Calculated properties

Calculations on an O atom (bonded to 1 Ga and 2 Zn; 3.83 Å from the defect) at an O vacancy holding two H (charge +2; as one H on metal and a hydroxyl; the missing O was bonded to 3 Ga; nearest metals Ga at 1.6 Å, Ga at 2.1 Å, Ga at 2.7 Å, Ga at 2.9 Å and In at 3.4 Å) in amorphous InGaZnO4 quenched at 3 K/ps with r2SCAN meta-GGA (remark: such values missed their lab check; a learned potential made the glass; includes a lasting rearrangement of the glass; the sign means little, as η is near 1) yield a quadrupole coupling C_Q of ¹⁷O of -4.39 MHz and a field-gradient asymmetry η of 0.98.